Simulation summary

Zn4GeTeSe4 in I4/m by PBEsol → formation energy -0.3 eV/atom